* LaGe3 (Cmcm): DFT-r2SCAN interband ε2 (3 eV) 13, interband ε2 (5 eV) 9.1
* Zr2NiZn (P4/mmm): DFT-r2SCAN interband ε2 (0.5 eV) 82, interband ε2 (0.75 eV) 47, interband ε2 (1 eV) 38, interband ε2 (1.25 eV) 32, interband ε2 (1.5 eV) 22, interband ε2 (2 eV) 18
* Zr8NS2 (C2/m): DFT-r2SCAN interband ε2 (0.5 eV) 77, interband ε2 (0.75 eV) 49, interband ε2 (1 eV) 34, interband ε2 (1.25 eV) 32, interband ε2 (1.5 eV) 27, interband ε2 (2 eV) 22
* NbZrLaN3 (P21/m): DFT-r2SCAN interband ε2 (0.5 eV) 32, interband ε2 (0.75 eV) 18, interband ε2 (1 eV) 15, interband ε2 (1.25 eV) 11, interband ε2 (1.5 eV) 13, interband ε2 (2 eV) 9.1